DFT results

formula, space group, system, method, remark, result
ordered In0.625Al0.125Ga0.25P0.125As0.875, Pm, -4.5% (100) biaxial strain, DFT (PBEsol), -, energy relative to the unstrained structure 40.03 meV/atom; average in-plane stress (σxx + σyy)/2 (tensile > 0) -5.543 GPa
uranium iron silicide UFe2Si2, I4/mmm, +0.75% (001) biaxial strain, TM, doubtful, energy relative to the unstrained structure 0.198 meV/atom; average in-plane stress (σxx + σyy)/2 (tensile > 0) 1.013 GPa
wurtzite-derived Mg2PN3, -, +1.2% (100) biaxial strain, MACE-MPA-0 (machine-learned potential), -, energy relative to the unstrained structure 2.730 meV/atom; average in-plane stress (σxx + σyy)/2 (tensile > 0) 3.289 GPa
Hf4Zr4Mo3WIr4, P-43m, "+3% biaxial strain in the (001) plane, other dimensions held", PET-MAD-S 1.6 (machine-learned potential), -, energy relative to the unstrained structure 36.86 meV/atom; average in-plane stress (σxx + σyy)/2 (tensile > 0) 10.51 GPa
strontium magnesium hydride Sr2MgH6, P-3m1, "uniaxially strained by +2% along [11-20], zero transverse strain", PET-MAD-S 1.6+D3(BJ) (machine-learned potential), -, energy relative to the unstrained structure 1.410 meV/atom; axial stress under uniaxial loading (tensile positive) 1.874 GPa
Mg4Zn4S7Se, P3m1, -3% biaxial strain in the (10-10) plane, DFT (PBEsol), -, energy relative to the unstrained structure 13.05 meV/atom; average in-plane stress (σxx + σyy)/2 (tensile > 0) -3.205 GPa
Cu2HgSnSSe3, Cm, "-1.5% uniaxial strain along [001], other dimensions held", r2SCAN meta-GGA, -, energy relative to the unstrained structure 1.782 meV/atom; axial stress under uniaxial loading (tensile positive) -1.468 GPa
Sn4Ge2Se3Te3, P2/m, -0.5% biaxial strain in the (001) plane, PET-MAD-S 1.6 (machine-learned potential), -, energy relative to the unstrained structure 0.275 meV/atom; average in-plane stress (σxx + σyy)/2 (tensile > 0) -0.324 GPa
delafossite copper aluminum oxide, R-3m, "uniaxially strained by +2% along [0001], zero transverse strain", DFT (PBEsol), -, energy relative to the unstrained structure 6.382 meV/atom; axial stress under uniaxial loading (tensile positive) 10.81 GPa
cesium rubidium mercury antimonide Cs2Rb2HgSb2, R-3m, -2% (0001) biaxial strain, PET-MAD-S 1.6 (machine-learned potential), -, energy relative to the unstrained structure 2.664 meV/atom; average in-plane stress (σxx + σyy)/2 (tensile > 0) -0.512 GPa
Fe-Cu-Ga compound FeCuGa2, P4/mmm, +2.4% strain applied along the [001] axis, SevenNet-0 (machine-learned potential), -, energy relative to the unstrained structure 1.031 meV/atom; axial stress under uniaxial loading (tensile positive) 1.094 GPa
bismuth selenide Bi2Se, P-3m1, strained +2.25% in shear between [11-20] and [1-100], r2SCAN+D3(BJ), "doubtful: the k-mesh, or the interpolation on it, may be too coarse", energy relative to the unstrained structure 1.414 meV/atom; τ 0.637 GPa